Calculated properties

PBEsol gives the (100) CuVOTe surface (P4/nmm, #129) (slab thickness = 3.6 Å) a mean distance to the nearest neighbour of 2.163 Å, a distance between the film's outermost nuclei of 2.349 Å and a shortest distance between two atoms of 1.887 Å.
PBE gives a (001) film of ScSb (about 12 Å thick, with Gd for the outermost Sc) a mean distance to the nearest neighbour of 2.955 Å, a height between the outermost atoms of 9.465 Å and a distance from a replaced site to the nearest atom of the rest of the film of 2.960 Å.